Calculations on the recoil ejection of O from the surface of fluorinated (-111) facet of m-HfO<sub>2</sub> carrying 18.3 F per nm² (kick along the outward normal to the O atom, which has 4 O-Hf bonds to the surface and lies 2.94 Å below the highest atom, 1.31 nm² cell at 0 K, one trajectory after a recoil of 18.95 eV) with r2SCAN molecular dynamics yield a kinetic energy of the O along the normal (at 3.61 fs) of 17.37 eV, a kinetic energy of the O along the normal (at 7.53 fs) of 13.09 eV, a kinetic energy of the O along the normal (at 11.42 fs) of 8.26 eV, a kinetic energy of the O along the normal (at 17.45 fs) of 4.51 eV, a kinetic energy of the O along the normal (at 24.92 fs) of 2.66 eV and a kinetic energy of the O along the normal (at 35.44 fs) of 1.56 eV.
Calculations on the recoil ejection of O from the surface of clean Al(110) surface after addition of 4.4 O/nm² (kick along the outward normal to the O atom, which has 2 O-Al bonds to the surface and is outermost, 0.90 nm² cell at 0 K, one trajectory after a recoil of 10.63 eV) with r2SCAN molecular dynamics yield a kinetic energy of the O along the normal (at 4.87 fs) of 9.10 eV, a kinetic energy of the O along the normal (at 10.43 fs) of 6.10 eV, a kinetic energy of the O along the normal (at 16.18 fs) of 3.81 eV, a kinetic energy of the O along the normal (at 25.02 fs) of 2.38 eV, a kinetic energy of the O along the normal (at 35.67 fs) of 1.71 eV and a kinetic energy of the O along the normal (at 48.05 fs) of 1.21 eV.